Simulation summary

1. monoclinic-phase (P21/c) HfO2 (001) capacitor with shorted O-terminated IrO2(100) top and bottom electrodes, 8 cation planes thick, clamped to the polar phase's lattice, twofold axis a along the polar phase's long axis, rutile IrO2 strained to fit the film, abrupt single-domain model: r²SCAN+rVV10 (remark: not checked against measurements; the electrode is strained by up to 5.1%; an electrode reconstructed) out-of-plane electric field in the film (magnitude) 1.6 MV/cm
2. shorted metal-ferroelectric-metal structure of Pca2_1 Hf0.5Zr0.5O2(001) with Mo(110) as top and bottom electrodes, 8 cation monolayers of ordered alloy, misfit taken up by straining the bcc Mo, abrupt interfaces, no domain walls, 1/6 ML of O added at the top interface (ML = one per outermost cation), upward polarization referred to cubic fluorite: LDA on r²SCAN+rVV10 geometries (remark: not checked against measurements) out-of-plane electric field in the film (negative if it opposes the polarization) 0.3 MV/cm
3. metal–ferroelectric–metal stack (P4mm PbZr0.5Ti0.5O3 (001) film, RhAl (001) electrodes with Rh termination, short-circuited), 16 cation planes thick, ending in (Zr,Ti)O2 below and PbO above, ordered alloy, CsCl-type RhAl strained to fit the film, abrupt single-domain model, polarized toward the top interface: r²SCAN+rVV10 (remark: not checked against measurements; the electrode is strained by up to 5.2%) out-of-plane electric field in the film (negative if it opposes the polarization) -1.5 MV/cm
4. a shorted capacitor of tetragonal (P4mm) PbTiO3 (001) between Co-ended CoAl(001) electrodes, 16 cation planes thick, ending in TiO2 below and PbO above, CsCl-type CoAl strained to fit the film, abrupt single-domain model, polarized away from the top interface: PBEsol on r²SCAN+rVV10 geometries (remark: not checked against measurements; sensitive to spin; carriers spilled into the film in r2SCAN+rVV10, so barriers and fields reflect a pinned band edge, not the interface) out-of-plane electric field in the film (negative if it opposes the polarization) -2.9 MV/cm
5. short-circuited NbN(110)/Hf0.5Zr0.5O2(001)/NbN(110) capacitor with a ferroelectric Pca2_1 film, 8 cation layers, ordered alloy, rock-salt NbN strained to match the film, abrupt interfaces, single domain, polarization referenced to cubic fluorite: TASK on r²SCAN+rVV10 geometries (remark: not checked against measurements) out-of-plane electric field in the film (negative if it opposes the polarization) -9.4 MV/cm
6. MIM capacitor of t-phase (P42/nmc) Hf0.5Zr0.5O2 (100) with its Ta-terminated TaN(111) top and bottom electrodes shorted, 8 cation planes thick, ordered alloy, clamped to the polar phase's lattice, pseudocubic indices, fourfold axis in the plane along the polar phase's long axis, rock-salt TaN strained to fit the film, abrupt single-domain model: TASK on r²SCAN+rVV10 geometries (remark: not checked against measurements; some inner layers became distorted; an electrode reconstructed; rough, as the potential in the film isn't linear) out-of-plane electric field in the film (magnitude) 0.3 MV/cm
7. a shorted capacitor of polar (Pca21) HfO2 (001) between Ag(111) electrodes, 8 cation planes thick, fcc Ag strained to fit the film, abrupt single-domain model, polarization counted from cubic fluorite: RPBE on r²SCAN+rVV10 geometries (remark: not checked against measurements) out-of-plane electric field in the film (negative if it opposes the polarization) -0.2 MV/cm
8. zero-bias (short-circuit) capacitor with Rh(110) contacts on both faces of a P42/nmc HfO2(100) layer, 8 cation planes, same lattice as the polar phase, pseudocubic indices, fourfold axis parallel to the film plane along the polar phase's long axis, fcc Rh electrodes strained onto the film, abrupt monodomain: PBEsol on r²SCAN+rVV10 geometries (remark: not checked against measurements) out-of-plane electric field in the film (magnitude) 0.9 MV/cm
9. orthorhombic (Pca2_1) Hf0.5Zr0.5O2(001) ferroelectric capacitor with Ti-terminated TiN(111) electrodes at zero bias, 8 cation planes thick, ordered alloy, rock-salt TiN strained to fit the film, abrupt single-domain model, polarization counted from cubic fluorite, with Hf in place of all the outermost cations at its top interface, polarized toward the top interface: LDA on r²SCAN+rVV10 geometries (remark: not checked against measurements) out-of-plane electric field in the film (negative if it opposes the polarization) 0.7 MV/cm
10. shorted metal-ferroelectric-metal structure of Pca2_1 ZrO2(111) with Ru(0001) as top and bottom electrodes, 10 cation layers thick, hcp Ru strained to match the film, abrupt interfaces, single domain, polarization relative to cubic fluorite: TASK on r²SCAN+rVV10 geometries (remark: not checked against measurements) out-of-plane electric field in the film (negative if it opposes the polarization) 1.0 MV/cm
11. short-circuited RuAl(110)/Hf0.5Zr0.5O2(001)/RuAl(110) capacitor with a ferroelectric Pca2_1 film, 8 cation planes thick, ordered alloy, CsCl-type RuAl strained to fit the film, abrupt single-domain model, polarization counted from cubic fluorite, with 1/2 O added and 1/2 H added for each outermost cation at its top interface, polarized away from the top interface: PBEsol on r²SCAN+rVV10 geometries (remark: not checked against measurements) out-of-plane electric field in the film (negative if it opposes the polarization) 0.5 MV/cm
12. a shorted capacitor of polar (Pca21) Hf0.5Zr0.5O2 (001) between W(110) electrodes, 8 cation planes thick, ordered alloy, bcc W strained to fit the film, abrupt single-domain model, polarization counted from cubic fluorite, with Mo in place of the metal of the electrode's first plane at its top interface, polarized toward the top interface: r²SCAN+rVV10 (remark: not checked against measurements) out-of-plane electric field in the film (negative if it opposes the polarization) 0.5 MV/cm
13. shorted metal-ferroelectric-metal structure of Pca2_1 ZrO2(001) with Mo(110) as top and bottom electrodes, 8 cation planes thick, bcc Mo strained to fit the film, abrupt single-domain model, polarization counted from cubic fluorite, with 1/2 N added for each outermost cation at its top interface, polarized toward the top interface: TASK on r²SCAN+rVV10 geometries (remark: not checked against measurements) out-of-plane electric field in the film (negative if it opposes the polarization) -3.4 MV/cm
14. wurtzite ZnO(0001) capacitor with short-circuited Ag(111) electrodes, 8 cation layers, fcc silver pseudomorphic to the film, single ferroelectric domain, abrupt junctions: r²SCAN+rVV10 (remark: not checked against measurements; sensitive to the k-mesh; a band edge is near the Fermi level in r2SCAN+rVV10, so carriers may spill into the film) out-of-plane electric field in the film (negative if it opposes the polarization) -1.9 MV/cm
15. a shorted capacitor of tetragonal (P4mm) KNbO3 (001) between SrO-ended SrNbO3(001) electrodes, 17 cation planes thick, ending in NbO2, cubic perovskite SrNbO3 strained to fit the film, started as one domain, polarity named as it started: r²SCAN+rVV10 (remark: not checked against measurements; the film split into two opposed domains, so its polarization and field are only means; sensitive to the k-mesh; carriers spilled into the film in r2SCAN+rVV10, so barriers and fields reflect a pinned band edge, not the interface; rough, as the potential in the film isn't linear) out-of-plane electric field in the film (negative if it opposes the polarization) 0.3 MV/cm
16. a shorted capacitor of wurtzite Al0.67Sc0.33N (0001) between Ti-ended TiN(111) electrodes, 8 cation planes thick, ordered alloy with zigzag chains of the rarer cation, rock-salt TiN strained to fit the film, single domain, with 1/3 F added for each outermost cation at its top interface, polarized toward the top interface: PBEsol on r²SCAN+rVV10 geometries (remark: not checked against measurements; the electrode is strained by up to 5.6%) out-of-plane electric field in the film (negative if it opposes the polarization) 3.4 MV/cm